Computed values

ωB97M-V//ωB97X-D3(BJ) gives the gas-phase dissociative ionization e⁻ + Ru(acac)3 → Ru(acac)2 + acac⁺ (rearranged) + 2 e⁻ (acac: acetylacetonato) (remark: not checked against measurements) a 0 K thermochemical threshold energy of 11.47 eV. r²SCAN gives a single interstitial Rh atom in a-Ti35Al15N50 (initial guess: largest voids, structure relaxed, mean across sites) (remark: this method missed its lab check; a learned potential made the glass; single hops understate the barrier to diffusion) an E_m of the easiest single hop of 1.12 eV and a saddle-point energy of the lowest-barrier hop relative to bulk Rh of 1.96 eV. r²SCAN predicts that an In atom (neighbours O at 1.98, 2.05, 2.08 and 2.10 Å; nearest metal Ga at 3.17 Å; 3.45 Å from the defect) at interstitial H (charge +1; as a hydroxyl; nearest metals In at 2.6 Å, In at 2.6 Å, Ga at 2.7 Å, In at 3.1 Å and Zn at 3.2 Å) in amorphous In-Ga-Zn oxide (In:Ga:Zn = 10:1:1) (remark: not checked against measurements; a learned potential made the glass; without the cell's charged background, about 0.2 eV higher per unit of positive charge; with the core hole its sign may differ) has an In 1s binding energy shift in the initial-state approximation, relative to the In mean in the pristine film of 0.19 eV and an initial-state indium 1s core-electron binding energy minus that of the same atom without the defect of 0.41 eV. RPBE//rev-vdW-DF2 gives the CH3O(ads) layer on C49-TiSi2(021) (Si-term., a < c < b) (simulation cell of 1.36 nm² in the surface plane) (remark: not checked against measurements) a coverage-dependent average formation energy per adsorbate, θ = 0.7 nm⁻², relative to CH4, H2O and H2 in the gas phase of 0.39 eV, a coverage-dependent average formation energy per adsorbate, θ = 3.7 nm⁻², relative to CH4, H2O and H2 in the gas phase of 0.62 eV, a coverage-dependent average formation energy per adsorbate, θ = 5.2 nm⁻², relative to CH4, H2O and H2 in the gas phase of 0.66 eV and a coverage-dependent average formation energy per adsorbate, θ = 7.4 nm⁻², relative to CH4, H2O and H2 in the gas phase of 0.80 eV. LC-ωPBE-D3(BJ)/SMD//B3LYP-D4 predicts that Si(OH)3–OSi(OH)3 + H2O (aqueous Si–O cleavage, SiO2 cluster model) (neat H₂O, associative path, 3 added explicit H₂O) (remark: this method missed its lab check) has an activation free energy at 25 °C (largest rise from the reactants or any earlier minimum) of 78.9 kJ/mol and a log10 of the per-bond transition state theory rate in s⁻¹ at 25 °C in pure H2O of -1.0. optB88-vdW//r2SCAN+rVV10 gives the reaction N-H* + HfCp(NMe2)3 → N-Hf(C5H5)(NMe2)2* + HNMe2 (HfCp(NMe2)3 = (cyclopentadienyl)tris(dimethylamido)hafnium) at a full inhibitor layer of benzenethiol (bound by PhSH + NH2* → C6H5S* + NH3; 3.4 per nm²), less one molecule per cell, on amorphous Si3N4 with 4.3 NH2 and 4.3 NH per nm² (1.16 nm² cell) (remark: not checked against measurements; its edge-sharing tetrahedra may be unusually reactive; one patch of a glass that a learned potential made; the slab has a lower form) a transition-state level, with the zero of energy at the separated reactants of 0.64 eV, an E_a from the adsorbed state of 1.78 eV, a ΔE_TS, inhibited minus uninhibited surface, each at its best site of 1.26 eV, a ΔE_rxn (separated reactants → adsorbed products) of 0.60 eV and a reaction energy from the separated reactants to the separated products of 0.07 eV. B2GP-PLYP-D3(BJ)//ωB97X-D3(BJ) predicts that the gas-phase dissociation SiMe(OEt)3 → Si(OEt)3 + CH3 (remark: not checked against measurements) has a ΔE_diss(0 K) of 4.05 eV. rev-vdW-DF2//r2SCAN+rVV10 gives adsorbed SF6 on hydroxylated hexagonal-phase La2O3(0001) with a hydroxyl density of 10.0 OH nm⁻² (non-dissociative adsorption, θ = 0.83 nm⁻²) (remark: not checked against measurements; one of several forms of this termination; the surface is metastable, as it has a lower form; at best metastable, as a reacted form is lower in r2SCAN+rVV10) an adsorption energy (negative if bound) of -0.23 eV. ωB97M-V//ωB97X-D3(BJ) gives the IrO2Cl + Cl⁻ channel of DEA to gaseous IrO2Cl2 (remark: not checked against measurements) a 0 K thermochemical threshold energy of -2.27 eV. scalar-relativistic r2SCAN predicts that the isolated neutral Cl–Hg diatomic system (lowest-energy spin-unrestricted solution found) has an excess of α over β electrons at an interatomic distance of 1.3 Å of 1, an excess of α over β electrons at an interatomic distance of 1.4 Å of 1, an excess of α over β electrons at an interatomic distance of 1.5 Å of 1, an excess of α over β electrons at an interatomic distance of 1.6 Å of 1, an excess of α over β electrons at an interatomic distance of 1.8 Å of 1 and an excess of α over β electrons at an interatomic distance of 2 Å of 1. PBEsol on r2SCAN geometries gives Fe migration by the vacancy mechanism in NiAl (Pm-3m) (on Al's site, paired with a vacancy of Al) (remark: not checked against measurements) an E_b(solute–vacancy), with E_b > 0 for attraction of 0.01 eV. PBEsol ΔSCF on HSE06 geometries gives a Ga atom (bonded to 3 N at 2.02 to 2.06 Å and 1 Si at 2.62 Å; 1.6 Å from the defect's centre; 0.3 Å into the GaN from the interface at the Ga face (0001) of GaN) at an O vacancy (charge 0; 1.2 Å into the amorphous SiO2 from the interface at the Ga face (0001) of GaN) in a stack of SiO2 on the polar faces of GaN (remark: atoms' shifts narrowly missed their lab check; one small model of the interface) a Ga 2p BE shift vs. the same atom without the defect of -0.16 eV, a Ga 2p chemical shift due to initial-state effects, relative to the same atom in the defect-free system of 0.22 eV and a final-state contribution to the Ga 2p core-level shift relative to the same atom without the defect of -0.38 eV.